Calculated properties

amorphous Ga-Zn oxide (Ga:Zn = 2:1), O atom (bonded to 2 Ga and 1 Zn at 1.84 to 2.07 Å) (the higher in coupling of 2 such), defect-free, quenched sample 5 / LAK on r²SCAN geometries (remark: such values missed their lab check; a learned potential made the glass) / NQCC C_Q for ¹⁷O 5.05 MHz
2H-MoS2, C_S–Ti_Mo center, 2H polytype, at the measured lattice, charge 0, Cs symmetry, local vibrational mode: the 2nd highest of 3 / HSE / harmonic frequency ω 592 1/cm
α-cristobalite SiO2(101) with a single-silanol density of 4.9 nm⁻², band of the skeletal bend at C bonded to three C and O (mixed with the skeletal bend at Hf bonded to two Cl and three O; rock of CH3 bonded to C; one mode per cell) at the reacting site after the step O-HfCl3* + tBuOH → O-HfCl2(OtBu)* + HCl (earlier: HfCl4 binds at O-H and loses Cl as HCl), 1.6 nm² per periodic cell / r²SCAN+rVV10 (remark: not checked against measurements; the product may have lower forms) / IIR per cell (E ⊥ surface) 1.0 km/mol
amorphous In-Ga-Zn oxide (In:Ga:Zn = 2:1:1), In atom (with a share of the trapped electrons; neighbours O at 2.17, 2.20, 2.22, 2.24 and 2.32 Å; nearest metal In at 2.78 Å; 3.2 Å from the defect) at interstitial H (charge -1; as a hydroxyl; nearest metals In at 2.4 Å, Ga at 2.5 Å, In at 2.8 Å, In at 2.8 Å and In at 3.2 Å) / LAK on r²SCAN geometries (remark: such values missed their lab check, which had only other elements; a learned potential made the glass; it may ionize in a larger cell; metals trap two of the electrons, and in HSE06 such forms are almost never as stable as charge +1; includes a lasting rearrangement of the glass; the sign means little, as η is near 1) / C_Q(¹¹⁵In) 183 MHz / quadrupolar asymmetry parameter ηQ 0.99
Ru in P63/mmc, solute Mn on the (0001) surface, unreconstructed, with the B step (close-packed, with a triangular microfacet), on the vicinal (01-19) surface with terraces 10.5 Å wide on average, between A and B steps in turn, one Mn per 8.1 Å of step, with Mn as an adatom on the terrace, in an fcc hollow / GGA-PBEsol / perpendicular distance d⊥ above the bulk-terminated terrace 1.91 Å / shortest Mn-Ru interatomic distance 2.51 Å
Ti(N(CH3)2)2Cl2 adsorbed on Al-terminated γ-TiAl(110) precovered with 7.3 Cl per nm², slab cell with a surface area of 1.37 nm² / RPBE//rev-vdW-DF2 (remark: the same calculation in rev-vdW-DF2 missed its lab check on clean surfaces; the surface itself rearranges; the layer rearranges into a lower form than its reference; the layer has a lower arrangement that the search missed; the search may have missed a lower arrangement of the layer; may include a further rebuilding of the surface; the layer is metastable; it binds differently on the clean surface) / coverage-induced change in adsorption energy from the clean surface (positive if weaker) 0.63 eV
zincblende InP, K_i, at the lowest point of the migration energy curve / HSE (remark: the same calculation in r2SCAN missed its lab check) / relaxation volume for q = +1, EF at the VBM 26.1 Å3 / charge-state +1 relaxation volume, Fermi level pinned to the conduction band edge 40.3 Å3
TaN in P-62m, #189, Mn_Ta, energetically preferred site among the inequivalent ones / r²SCAN (remark: not checked against measurements; may not be converged with the cell's size) / solution energy of Mn relative to bulk Mn and bulk Ta 1.57 eV
planar-constrained hexagonal h-AlN with 16.7% of the cations replaced by Mg and 16.7% by Si, lattice-matched in plane to wurtzite (0001), biaxially strained by -2%, one SQS supercell (Al32Mg8Si8N48) / HSE06 on r²SCAN+rVV10 geometries (remark: this method missed its lab check) / computed energy gap (counting any defect levels) 4.31 eV
rutile TiO2 in P42/mnm, Tc on Ti's site, charge 0, spin 3/2, about D2h symmetry / PBEsol on HSE06 geometries / total spin population on the O atoms 0.63 electrons / total spin population on the Tc atoms 2.04 electrons / total spin population on the Ti atoms 0.34 electrons
monoclinic HfO2 in P21/c, Y on Hf's site next to Zr on Hf's site, charge 0, spin 1/2, about C1 symmetry, nucleus: Zr with 7 O at 1.99 to 2.26 Å, part of the defect, 3.72 Å from the atom with the most spin / HSE (remark: the isotropic part lacks core polarization) / axial hyperfine parameter b of ⁹¹Zr (defined by A∥ = a + 2b) -0.13 MHz
V_Si near the interface of SiO2 on the 4H polytype of SiC, (1-100) face, 1.0 Å into the 4H-SiC from interface 1, at a site bonded to 3 C + 1 O, Fermi level at the VBM of 4H-SiC, against Si / r²SCAN (remark: one site in one model; includes a wider rearrangement of the stack; its rebonding leaves an atom further out short of a bond; not converged with the cell's size; not checked against measurements) / E_form(q = -2) 10.71 eV / E_form(q = -3) 13.92 eV
the reaction CH2CH* + O* → C2H2* + OH* on Ir(100) / harmonic transition-state theory on RPBE//rev-vdW-DF2 / base-10 logarithm of the per-site forward rate constant in s⁻¹ at 200 °C and unit coverages 3.5 / base-10 logarithm of the per-site forward rate constant in s⁻¹ at 300 °C and unit coverages 5.2 / base-10 logarithm of the per-site forward rate constant in s⁻¹ at 400 °C and unit coverages 6.4 / log10 of the reverse reaction rate per site in s⁻¹ at unit coverages and 300 °C -1.1
MoCl5 on the hydroxylated (111) surface of cubic bixbyite In2O3, 3.4 bridging OH nm⁻², undissociated, 0.56 molecules/nm² / r²SCAN+rVV10 (remark: partly dissociated, with a bond stretched by over 18%; at best metastable, as a reacted form is lower in r2SCAN+rVV10; a bond of the surface opens) / energy cost of deforming the surface to its adsorbed geometry 4.21 eV / E_def(adsorbate) 2.54 eV / adsorbate-surface interaction energy E_int at the adsorbed geometry -10.45 eV / nonlocal dispersion contribution to the adsorption energy -0.52 eV / ΔZPE_ads 0.02 eV / highest-frequency harmonic mode of the adsorbate 895 1/cm
beta-Si3N4, Al_Si–Hf_Si center, charge 0, spin 1/2, about Cs symmetry, nucleus: N with 3 Si at 1.75 to 1.77 Å, 2.83 Å from the atom with the most spin, mean of 2 alike / PBEsol on HSE06 geometries / ¹⁴N isotropic hyperfine coupling constant 5.20 MHz / ¹⁴N dipolar HFCC A_dip (A∥ = A_iso + 2A_dip) 5.29 MHz / CQ(¹⁴N) -1.19 MHz / net unpaired spin inside the atomic Voronoi polyhedron 0.101 electrons
uncovered Ge(100)-p(2×2) with buckled surface dimers, reaction MgCp2 → Mg(C5H5)* + C5H5* (dissociative adsorption), in-plane supercell area 1.28 nm² / r²SCAN+rVV10 (remark: this method missed its lab check on barriers) / forward barrier from an intermediate state 0.61 eV / transition state energy with respect to the isolated reactants -0.75 eV / backward barrier from an intermediate 0.43 eV / overall kinetic barrier (largest cumulative energy climb between any state and a later one) 0.61 eV
hydroxyl-terminated α-Al2O3(0001) (15.3 μ-OH/nm²), band of the O-H stretch of hydrogen-bonded OH bonded to two Al and Ru (the lower in wavenumber of 2 such; one mode per cell) at the reacting site after the step O-H* + RuCp2 → O-Ru(C5H5)* + CpH, 1.4 nm² per periodic cell / GGA-PBEsol (remark: not checked against measurements; the product may have lower forms) / IIR per cell (E ⊥ surface) 12 km/mol
alpha-GaN, S_N–V_Ga center, total spin moment of 3 μB in the +1 charge state and 2 μB in the 0 charge state, with a metastable structure in the 0 charge state / DD-r²SCAN + one-dimensional multiphonon theory with HSE06 coupling (remark: the spin is unsure; from an extrapolated curve; other routes probably dominate; such values missed their lab check badly, and real capture can be far faster) / direct NMP electron capture cross section, 300 K, charge state +1 1.2e-24 cm²
a 6-atom Ag cluster on Mo(110), with half a layer of O in threefold hollows (2×1), unreacted with the surface / GGA-PBEsol (remark: the same calculation in r2SCAN+rVV10 missed its lab check; a larger cell may hold a lower, longer shape; the flat form isn't level) / total energy difference, heaped or upright configuration minus flat-lying configuration -0.04 eV
substrate-free Hf0.5Zr0.5O2 film 5 cation layers thick, cut parallel to the (100) plane of the antipolar Pbca crystal, indices defined for lattice constants 10.0, 5.2, 5.1 Å, hafnium and zirconium occupying alternate planes, nothing adsorbed / LDA on r²SCAN+rVV10 geometries (remark: not checked against measurements; it may have no barrier to the lower form; only metastable) / surface energy σ (mean of both faces) 2.18 J m⁻² / ΔE vs. bulk monoclinic (P21/c) 749.7 meV per cation / absolute difference in E_vac between the top and bottom surfaces 0.30 eV
β-Ga2O3, Ge_Ga–Zn_Ga center, charge +1, spin 1/2, on the Ga site with 4 O at a mean 1.84 Å and the Ga site with 4 O at a mean 1.84 Å, about C1 symmetry, nucleus: Ga with 4 O at 1.82 to 1.87 Å, 3.23 Å from the atom with the most spin / PBEsol on HSE06 geometries (remark: the sign means little, as η is near 1) / ⁶⁹Ga quadrupole coupling constant 18.6 MHz
H-terminated Si(100)-(2×1) (one H per dimer atom), band of the C-C stretch of CH3 bonded to C (mixed with the N-C stretch of CH2 bonded to C and N; the 3rd highest in wavenumber of 3 such; 2 modes per cell) at the reacting site after the step Si-H* + Hf(NEtMe)4 → Si-Hf(NEtMe)3* + HNEtMe, 1.2 nm² per periodic cell / r²SCAN+rVV10 (remark: the product may have lower forms) / intensity-weighted harmonic frequency ΣI_iω_i/ΣI_i 900 1/cm / harmonic wavenumber after deuteration (H → D) 742 1/cm
BiSbTe3 in P2/m, #10, P_Sb, atomically ordered alloy / r²SCAN+rVV10 with HSE06 band edges (remark: a further charge may be stable; this method missed its lab check) / only stable charge state 0.00 e
reaction ScBr3(g) + SiHCl3(g) → Sc(SiCl3)Br2(g) + HBr(g) / PBE0-D3(BJ)//ωB97X-D3(BJ) (remark: not checked against measurements; an atom bridges the metal and another atom in the product) / 298 K reaction enthalpy 140.4 kJ/mol